Computed values

Formula  System  Functional  Remark  Infrared intensity (per cell, field normal to the surface) [km/mol]
H/Si(111) (H-capped everywhere but the reacting site)  band of the antisymmetric Si-H stretch of SiH3 bonded to Si (2 modes per cell) at the reacting site after the step SiH4(g) → SiH3* + H* (at two neighbouring top atoms (bare Si and bare Si)), computational cell 1.2 nm² in area  r2SCAN+rVV10  not checked against measurements; this method's intensities are noisy on Si and Ge, and weak ones by twofold or more; the product may have lower forms  0.2
(101)-oriented alpha-cristobalite SiO2 with 4.9 Q3 Si-OH surface sites per nm²  band of the umbrella of SiH3 bonded to O (mixed with the Si-O stretch of O bonded to Hf and Si; antisymmetric Hf-O stretch of O bonded to Hf and Si; the higher in wavenumber of 2 such; one mode per cell) at the reacting site after the step Hf-O-H* + SiH3(NiPr2) → Hf-O-SiH3* + HNiPr2 (earlier: HfCl4 binds at O-H and loses Cl as HCl, then H2O replaces the grafted group's Cl with OH, releasing HCl (three times)), computational cell 1.6 nm² in area  PBEsol  not checked against measurements; the product may have lower forms  490